DFT results

- MgZn3O4 (Amm2), Fe substituting for Zn (site 2 of 2), 1 in 12: DFT-PBE total magnetization of the cell 4.074 Bohr magnetons, maximum site-projected spin moment 3.567 Bohr magnetons
- monoclinic ZnSiO3 (C2/m), neutral Si vacancy, 30-atom host supercell: DFT-PBEsol total magnetization of the cell 3.999 Bohr magnetons, maximum site-projected spin moment 0.821 Bohr magnetons
- monoclinic GaIn2Sc2N5 (Cm), C on the N site (site 4 of 5), 1-in-15 replacement: DFT-r2SCAN total magnetization of the cell 1 Bohr magnetons, maximum site-projected spin moment 0.366 Bohr magnetons
- monoclinic Cd4SSe3 (Cm), Bi on the Se site (site 1 of 3), 1-in-12 replacement: vdW-DF-cx (remark: doubtful: the moment doesn't fit the electron count, so bands are partly filled on this k-mesh) total magnetization of the cell 0.556 Bohr magnetons, maximum site-projected spin moment 0.260 Bohr magnetons
- In3Ga4AlN8 (Pm), C substituting for N (site 4 of 8), 12.5% C: DFT-r2SCAN (remark: doubtful) total magnetization of the cell 0.268 Bohr magnetons, maximum site-projected spin moment 0.095 Bohr magnetons
- orthorhombic Mg4H7F (Amm2), Ag on the Mg site (site 1 of 3), 1-in-8 replacement: DFT-PBEsol total magnetization of the cell 1 Bohr magnetons, maximum site-projected spin moment 0.256 Bohr magnetons
- grattarolaite (Fe3PO7), neutral O vacancy (2-fold site), 33-atom host supercell: DFT-PBEsol (remark: not the ground state) total magnetization of the cell 43 Bohr magnetons, maximum site-projected spin moment 4.013 Bohr magnetons
- orthorhombic Al2O3 (Pbcn), neutral Al vacancy, 40-atom host supercell: PBE+D3 total magnetization of the cell 3.001 Bohr magnetons, maximum site-projected spin moment 0.389 Bohr magnetons
- tetragonal CuCaF4 (I4/mcm), O on the F site, 1-in-16 replacement: DFT-PBE total magnetization of the cell 3 Bohr magnetons, maximum site-projected spin moment 0.826 Bohr magnetons
- tetragonal TiHfSr2O6 (I4/m), N on the O site (6-fold site), dopant: N, 8.33%: PBE+U total magnetization of the cell 1 Bohr magnetons, maximum site-projected spin moment 0.712 Bohr magnetons
- monoclinic YLaGeO5 (Pc), neutral interstitial H atom, 32-atom host supercell: DFT-r2SCAN total magnetization of the cell 1 Bohr magnetons, maximum site-projected spin moment 0.128 Bohr magnetons
- orthorhombic SiGeO4 (Cmmm), neutral Ge vacancy, -2.25% biaxial strain in the (001) plane ({001} in the parent tetragonal cell), 24-atom supercell: PBEsol+D3(BJ) (remark: doubtful: the moment doesn't fit the electron count, so bands are partly filled on this k-mesh) total magnetization of the cell 3.244 Bohr magnetons, maximum site-projected spin moment 0.416 Bohr magnetons
- hexagonal Zn2MgO3 (P63mc), neutral Zn vacancy (site 1 of 2), 36-atom host supercell: DFT-PBE (remark: doubtful: the moment doesn't fit the electron count, so bands are partly filled on this k-mesh) total magnetization of the cell 1.867 Bohr magnetons, maximum site-projected spin moment 0.233 Bohr magnetons
- 4H-SiC (P63mc), neutral C vacancy (site 2 of 2), 72-atom host supercell: DFT-PBE (remark: doubtful: the moment doesn't fit the electron count, so bands are partly filled on this k-mesh) total magnetization of the cell 1.333 Bohr magnetons, maximum site-projected spin moment 0.057 Bohr magnetons
- shandite-type Sn2Co3S2, neutral S antisite on the Co site, 28-atom host supercell: DFT-HSE06 total magnetization of the cell 9.099 Bohr magnetons, maximum site-projected spin moment 1.385 Bohr magnetons
- orthorhombic SnGeSiN4 (I212121), Al on the Sn site, 1-in-4 replacement: DFT-PBEsol total magnetization of the cell 0.999 Bohr magnetons, maximum site-projected spin moment 0.069 Bohr magnetons